{"formula": "vanadium", "sg": "Im3̄m", "xc": "DFT (r2SCAN)", "shear elastic modulus [GPa]": 30, "E-modulus [GPa]": 86, "measured": "shear modulus = 47.1 GPa, Young's modulus = 127 GPa"}